DFT results

We ran ωB97X-D3(BJ) on gaseous MoCl(NCMe)2 (name: bis(acetonitrile)chloromolybdenum) and found that its Hirshfeld charge on the Mo atom is 0.62 e, its Hirshfeld charge on the Cl atom is -0.24 e, its Hirshfeld charge on each acetonitrile ligand is -0.19 e, its Hirshfeld spin population on the Mo atom is 0.89, its Hirshfeld spin population on the Cl atom is 0.05 and its Hirshfeld spin population on each acetonitrile ligand is 0.03.